Computed values

optB88-vdW//rev-vdW-DF2 run on CHOH on Ru(0001) precovered with 1.3 ethylbenzene molecules per nm², 1.59 nm² cell, PhEt: ethylbenzene (remark: the same calculation in rev-vdW-DF2 missed its lab check on clean surfaces; an adsorbed state may be short-lived) finished: formation energy E_f with respect to gaseous CH4, H2O and H2 = 1.35 eV